When monoclinic tungsten oxydichloride (C2/m) (at 6 GPa) is calculated with r²SCAN+rVV10, the longest center-to-vertex distance in the W coordination polyhedron is 1.884 Å and the volume change is -10.74 %.